Simulation summary

crystal & symmetry & functional & remark & energy relative to the composition-weighted average of Bi3O4I and Bi3O4Cl in their P4/mmm forms [meV per atom] \\
\hline
Bi6O8ICl & I4/mmm & MS1 & doubtful: it includes the strain energy of another functional's geometry & 5.427 \\